Computed values

ScMn6Ge6 (scandium manganese germanide) (P6/mmm, no. 191), transition: Néel / r2SCAN disordered spins / mean-field Néel temperature from disordered spins 1166 K